Within HISS, Ba on Hf's site next to a vacancy of O in monoclinic HfO2 (P21/c) (on the O site with 3 Hf neighbours at a mean 2.08 Å, net spin 1 μB at charge -1 and 0 μB at charge -2) (remark: the host also self-traps holes; such values missed their lab check) is found to have a 0 K emission peak width (FWHM) for capture of a VBM hole by the -2 charge state of 0.49 eV.
A Ga atom (bonded to 5 O at 1.86 to 2.12 Å) in In-Ga-Zn oxide (amorphous, 1:4:1 metal atomic ratio) (defect-free, melt-quenched sample 7) was studied in LAK on r2SCAN geometries (remark: such values missed their lab check; a learned potential made the glass; the sign means little, as η is near 1), where its C_Q(⁷¹Ga) equals -18.2 MHz.
(111) cleavage with V replacing Rh atoms at the fracture plane in Rh (Fm-3m) (Γ_V = 4.0 nm⁻² (1 per 4 primitive 2D cells), cell charge q = 0, cleaved between atomic planes spaced by 2.19 Å) was studied in DFT-r2SCAN (remark: r2SCAN probably overstates the clean faces' magnetism), where its unrelaxed E_sep (opening δ = 0.25 Å) equals 0.453 J/m2, its unrelaxed E_sep (opening δ = 0.45 Å) equals 1.124 J/m2, its unrelaxed E_sep (opening δ = 0.65 Å) equals 1.831 J/m2, its unrelaxed E_sep (opening δ = 0.9 Å) equals 2.619 J/m2, its unrelaxed E_sep (opening δ = 1.4 Å) equals 3.738 J/m2 and its unrelaxed E_sep (opening δ = 2.2 Å) equals 4.548 J/m2.
antipolar o-HfO2 (Pbca) doped with 6.25 cat.% Gd and with F on 3.12% of the anion sites (stress-free, Hf30Gd2O62F2 SQS supercell, one configuration) was studied in HSE06 on r2SCAN+rVV10 geometries (remark: not checked against measurements; 4f levels left out), where its computed band gap (counting any defect levels) equals 6.0 eV.
Within harmonic transition-state theory on r2SCAN+rVV10//rev-vdW-DF2, the surface reaction MoF(a) → Mo(a) + F(a) over Si-terminated Mo3Si(110) precovered by Si at 14.8 per nm² (slab area 1.35 × 10⁻¹⁴ cm² per cell) (remark: the same calculation in rev-vdW-DF2 missed its lab check on clean surfaces' barriers; the surface itself rearranges; the layer rearranges into a higher form than its reference, and a lower one may exist; an adsorbed state may be short-lived; the layer has a lower arrangement that the search missed; the barrier may be too high, as the path starts above the reactants' lowest state; the saddle has no imaginary mode on a rigid slab; a lower path, on which other bonds change too, may exist) is found to have a base-10 logarithm of the per-site reverse rate constant in s⁻¹ at 300 °C and unit coverages of 7.2.
An O atom (bonded to 2 Ga and 1 Zn; 2.75 Å from the defect) at an O vacancy holding two H (charge 0; as two H on metals; the missing O was bonded to 4 Zn; nearest metals Zn at 1.6 Å, Zn at 1.8 Å, Zn at 2.3 Å, Zn at 2.6 Å and Zn at 3.4 Å) in amorphous GaZnO_x (Ga/Zn = 1/2) was studied in DFT-r2SCAN (remark: not checked against measurements; a learned potential made the glass; with the core hole its sign may differ), where its initial-state contribution to the O 1s binding energy shift from the average over O atoms in the defect-free film equals -0.16 eV and its ΔEB(O 1s, initial state) with respect to the same site in the defect-free cell equals -0.19 eV.
the transition state for gas-phase ligand exchange between MoI4 and Zn(C2H5)2 to give Mo(C2H5)I3 and Zn(C2H5)I (triplet channel) was studied in ωB97X-D3(BJ), where its magnitude of the imaginary wavenumber equals 35 cm^-1, its bond length d_Mo–Zn of the additional bond between the two reacting species equals 2.72 angstrom, its MBO(Mo–Zn) for the additional bond between reactants 1 and 2 equals 0.21, its bond length d_I–Zn of the additional bond between the two reacting species equals 2.87 angstrom, its MBO(I–Zn) for the additional bond between reactants 1 and 2 equals 0.20 and its Hirshfeld fragment charge (first reactant) equals 0.01 e.
Within rev-vdW-DF2, atomic N on the Al/Ru-terminated RuAl(110) surface (the most weakly bound atom of an adsorbed layer of 5.3 N atoms/nm² (4 per cell), with the others left on the surface, most stable site) is found to have a lowest of the three N normal-mode frequencies in a rigid host of 404 cm^-1, a N vibrational frequency (second highest of three modes, frozen lattice) of 484 cm^-1 and a highest of three vibrational eigenfrequencies with only the N atom free to move of 593 cm^-1.
Within r2SCAN on HSE06 geometries, the (Sc_Ga + As_N) complex in GaN (charge +2, spin 1, about Cs symmetry, nucleus: Ga with 3 N at 1.89 to 1.91 Å and 1 As at 2.41 Å, 2.41 Å from the atom with the most spin, mean of 2 alike) is found to have a ⁶⁹Ga quadrupolar coupling constant CQ of 46.7 MHz and a site spin magnetisation (Voronoi-cell integration) of 0.055 electrons.
Within r2SCAN with semicore states, a Ga atom (bonded to 4 O at 1.81 to 1.90 Å) in amorphous Ga-Zn oxide (Ga:Zn = 2:1) (defect-free, quenched sample 7) (remark: such values missed their lab check; a learned potential made the glass) is found to have a C_Q(⁷¹Ga) of 17.3 MHz.
Within transition-state theory with Eckart tunneling on r2SCAN-D4//ωB97X-D3(BJ), the homogeneous gas reaction in which SiH3I and AlH3 swap ligands to yield SiH4 and AlH2I (remark: not checked against measurements) is found to have a log10 rate constant (cm3 molecule-1 s-1, 100 °C, high-P limit) of -12.1, a log10 rate constant (cm3 molecule-1 s-1, 200 °C, high-P limit) of -12.2, a log10 rate constant (cm3 molecule-1 s-1, 300 °C, high-P limit) of -12.2 and a log10 rate constant (cm3 molecule-1 s-1, 400 °C, high-P limit) of -12.2.
the reaction [Ga(C3H4N2)2(H2O)4]³⁺ + C3H4N2 ⇌ [Ga(C3H4N2)3(H2O)3]³⁺ + H2O in aqueous solution (ligand, in any protonation state: imidazole) was studied in PBE0-D3(BJ)/SMD//B3LYP-D4 with no outer waters (remark: the same calculation in ωB97M-V/SMD missed its lab check; the method's mean absolute error on like measurements is 10.0 log units), where its log K for binding at 25 °C equals 6.9.
a free-standing (011) film of 8 cation layers cut from polar orthorhombic (Pca21) ZrO2 (polar axis c, 1×2 cell, with 1 × (OH⁻ added on the positive face and H⁺ added on the negative face) per 76 Å² cell) was studied in r2SCAN+rVV10 (remark: not checked against measurements; the bare film is only metastable; sensitive to the arrangement of H), where its change in ionization potential relative to the bare film (from the bulk VBM, averaged over both surfaces) equals 0.49 eV.
The (Te_As + Be_Ga) complex in GaAs (charge 0, C3v symmetry, local vibrational mode: the 2nd highest of 2) was studied in HSE06 at r2SCAN's lattice, where its harmonic vibrational frequency (64-site supercell, single k-point) equals 400 cm^-1.
Within harmonic transition-state theory on r2SCAN+rVV10//rev-vdW-DF2, the reaction Ti(CH3CH(CH2)CH3)CpCl2* → Ti(CH3C(CH2)CH3)CpCl2* + H* on Al-terminated γ-TiAl(110) (remark: the same calculation in rev-vdW-DF2 missed its lab check on barriers; the energy of spin polarization is rev-vdW-DF2's; the barrier may be far too high, as the path may not begin at the reactant's lowest pose; the slab's lower magnetic state isn't used; further bonds break past the saddle) is found to have a log₁₀ of the forward rate constant kf (s⁻¹) at 200 °C of 6.7, a log₁₀ of the forward rate constant kf (s⁻¹) at 300 °C of 7.8, a log₁₀ of the forward rate constant kf (s⁻¹) at 400 °C of 8.6 and a base-10 logarithm of the per-site reverse rate constant in s⁻¹ at 300 °C and unit coverages of 9.0.
Within RPBE//rev-vdW-DF2, the reaction Ru(C6H6)(chd)* → Ru(C6H6)* + chd* on Ru(10-15) precovered with 1.2 chd per nm² (1.69 nm² cell, chd: 1,3-cyclohexadiene) (remark: an adsorbate's ring lies on the surface, and has nearly left its metal; DFT didn't follow the whole path) is found to have a transition-state energy relative to the adsorbed reactant of 0.26 eV.